We ran MS2 on Al3GaP2Sb2 (space group C2) (remark: doubtful: it includes the strain energy of another functional's geometry) and found that its mixing enthalpy with respect to I-42d Al2PSb and I-42d Ga2PSb is 1.738 meV per atom.